Calculated properties

compound, space group, system, functional, result
hafnium zirconate (HfZrO4), "P2_1, No. 4", "strontium atom occupying a hafnium lattice site, ordered alloy", DD-RSH-CAM, "d_min(Sr–O), q = 0 2.33 angstrom; distance of the Sr atom from the lattice site, charge 0 0.24 angstrom; d_min(Sr–O), q = -2 2.25 angstrom; distance of the Sr atom from the lattice site, charge -2 0.11 angstrom"
rhombohedral IGZO (ZnInGaO4), "R3m, No. 160", strontium atom occupying an indium lattice site, r²SCAN, "d_min(Sr–O), q = +1 2.37 angstrom; distance of the Sr atom from the lattice site, charge +1 0.27 angstrom"